compound & case & method & remark & +2/0 CTL referenced to the 4H-SiC VBM [eV] \\
\hline
V_O near the SiO$_{2}$/4H-SiC(1$\bar{1}$00) interface & layer: amorphous SiO$_{2}$, distance from interface 1: 4.4 Å, bonded atoms: 2 Si & DFT (r2SCAN) & one site in one model; the same calculation in HSE06 missed its lab check & 0.17 \\